monoclinic HgNSe₃ (C2/m, No. 12) | vdW-DF-cx | volume: 22 Å^3/atom